{"compound": "ZrTc(110) surface", "space_group": "#221", "method": "r²SCAN", "E_surf [J/m^2]": 2.4}
{"compound": "BaYGe₂", "space_group": "#11", "method": "r²SCAN", "E_f [eV/atom]": -0.8}